Simulation summary

amorphous InGaZnO4 of low density (5.53 g/cm³), O atom (bonded to 1 In, 1 Ga and 2 Zn; 2.61 Å from the defect) at an O vacancy holding one H (charge -1; as H on metal; the missing O was bonded to 3 In and 1 Zn; nearest metals In at 1.7 Å, Zn at 2.0 Å, In at 2.5 Å, In at 2.7 Å and In at 2.8 Å) | HSE06 on r2SCAN geometries (remark: such values missed their lab check; a learned potential made the glass; it may ionize in a larger cell; metals trap two of the electrons, and in HSE06 such forms are almost never as stable as charge +1) | ¹⁷O quadrupolar coupling constant C_Q -3.19 MHz
Al2CaGe2 (P-3m1, #164), r2SCAN structure | HSE (remark: its Fermi surface is small, so slight doping could change this greatly) | average carrier speed at the Fermi level 3.33 ×10⁵ m/s
diamond-cubic Ge, substitutional Ru dopant | HSE (remark: an unsure finite-size correction; unreliable, as a larger cell changes the relaxation energy greatly; this method missed its lab check on levels) | mean phonon energy of the q → q + 1 hole-capture transition with q = -1 22 meV
H-covered Si0.5Ge0.5(100) surface (2×1, 1 H on each dimer atom), etch step (*Ge)(*GeH)(*Si)SiH + H(g) → (*GeH)(*Si)SiH2 + *Ge• (H• breaking the Si-Ge back bond, from the Si side), at a site with one Si that starts bonded to H at 1.49, Si at 2.36, Ge at 2.40 and Ge at 2.45 Å, whose 2.40 Å bond breaks, 1.22 nm² cell | r2SCAN+rVV10 (remark: one random arrangement of the alloy) | ΔE_ZPE for forming the product from the separated reactants 0.19 eV